DFT results

[DFT-r2SCAN] MgO6Sn2Zn (R3, rhombohedral), in the unit cell of CdZnSn2O6: average electron effective mass = 0.25 m₀
[PET-MAD-S 1.6 (machine-learned potential)] TiN (Fm-3m), on the lattice of ZrN: v_L (polycrystal) = 6.770 km/s, isotropic aggregate V_S = 4.301 km/s, elastic Debye temperature θ_D = 612.3 K; vs observed: unstrained TiN (B1, Fm-3m): Debye temperature = 636 K (calorimetric, computed per mole of metal atoms only, low-temperature specific heat)
[MACE-MPA-0 (machine-learned potential)] Ag2Bi (P6/mmm, hexagonal): average volume per atom = 23.2 Å³ per atom
[PET-OMat-S (machine-learned potential)] Ge9Pb (Imm2, orthorhombic): formation energy = 0.07 eV atom⁻¹